compound  space group  system  theory  remark  nearest-neighbour distance dNN of Li (neighbour: N), charge 0 [Å]  distance of the Li atom from the lattice site, charge 0 [Å]  nearest-neighbour distance dNN of Li (neighbour: N), charge -1 [Å]  distance of the Li atom from the lattice site, charge -1 [Å]  nearest-neighbour distance dNN of Li (neighbour: N), charge -2 [Å]  distance of the Li atom from the lattice site, charge -2 [Å]
wurtzite GaN  P63mc  Li on Ga's site  HSE06  this charge state isn't settled  1.97  0.06  1.97  0.17  2.00  0.01